First-principles data

r²SCAN predicts that the silicon-vacancy pair (Si_N–V_N) in β-silicon nitride [No. 176] (0 charge state, at the N site coordinated by 3 Si (1.73 Å) and the one coordinated by 3 Si (1.73–1.74 Å)) (remark: such values missed their lab check) has a N 1s initial-state CLS (binding-energy scale, perfect-crystal reference) of one atom at a distance of 5.2 Å from the defect centre of -0.17 eV.
r²SCAN predicts that a carbon-for-aluminum substitution (C_Al) in wurtzite aluminum nitride (in the q = -1 charge state) (remark: such values missed their lab check) has a N 1s initial-state CLS (binding-energy scale, perfect-crystal reference) of one atom at a distance of 5.2 Å from the defect centre of -0.55 eV.